Computed values

GaSe 4-layer slab, AbbA/BccB/CbbC/AccA stacking, sites lettered from the bottom, anions in capitals by HSE06 on r2SCAN+rVV10 geometries (remark: not checked against measurements) => mean electrostatic potential at layer 2's atoms minus layer 1's (from the bottom) -7.8 mV, mean electrostatic potential at layer 3's atoms minus layer 2's (from the bottom) 0.0 mV, mean electrostatic potential at layer 4's atoms minus layer 3's (from the bottom) 7.8 mV